First-principles data

| Compound | Symmetry | Method | 3d-projected local density of states at the Fermi level per eV per scandium atom | 5d-projected local density of states at the Fermi level per eV per gold atom | 4s-projected local density of states at the Fermi level per eV per gallium atom | 4p-projected local density of states at the Fermi level per eV per gallium atom |
|---|---|---|---|---|---|---|
| Sc3AuGa2 | #123 | r2SCAN meta-GGA | 0.81 | 0.14 | 0.033 | 0.22 |